rev-vdW-DF2 with HSE06 band edges run on YAl3N4 (space group Cm), interstitial F, an ordered alloy, with the pure elements as reservoirs (remark: a lower state may be missing; not checked against measurements) finished: formation energy with Fermi level in mid gap = -2.28 eV, most stable charge with Fermi level in mid gap = -1 e
PBEsol run on rutile TiO2, (101) film clamped to the lattice of MoO2, space group P1, the ideal rutile cell's axes, single domain at 0 K and fixed strain (remark: the same calculation in r2SCAN+rVV10 missed its lab check; undoped rutile TiO2 comes out much too soft) finished: mean static permittivity = 130, static permittivity normal to the film = 134, static permittivity along a = 88.9, static permittivity along b = 101, static permittivity along c = 201
r2SCAN+rVV10//rev-vdW-DF2 run on scission of surface-bound CCHCH2CCCHCHC into surface-bound CCH2CHC and CCHCHC on Ru(0001) (remark: the same calculation in rev-vdW-DF2 missed its lab check; close to its periodic image, so may depend on the cell's size) finished: activation barrier from the adsorbed reactant = 0.90 eV
r2SCAN+rVV10//rev-vdW-DF2 run on CO/TaSi2(10-12) (Si-terminated) (remark: the same calculation in rev-vdW-DF2 missed its lab check) finished: adsorption energy (negative if bound) = -1.49 eV, formation energy (against CH4(g), H2O(g) and H2(g)) = 1.58 eV